{"formula": "orthorhombic scandium copper boride (ScCuB)", "sg": "Cmcm", "case": "neutral B vacancy, simulation box of 30 atoms", "xc": "HSE", "density of states within about 0.4 eV of the Fermi level [states/eV per atom]": 0.281}
{"formula": "tetragonal Hf7C2N5", "sg": "I4/mmm", "case": "Mo replacing Hf (site 3 of 4), doped with 14.3% molybdenum", "xc": "r²SCAN", "density of states within about 0.4 eV of the Fermi level [states/eV per atom]": 0.305}
{"formula": "monoclinic Hf2Zr2C2SO", "sg": "P2/m", "xc": "LDA", "density of states within about 0.4 eV of the Fermi level [states/eV per atom]": 0.287}
{"formula": "trigonal intermetallic YbPdTl", "sg": "P31m", "case": "Zn replacing Tl, 1/9 substitution", "xc": "GGA-PBEsol", "remark": "doubtful", "density of states within about 0.4 eV of the Fermi level [states/eV per atom]": 3.836}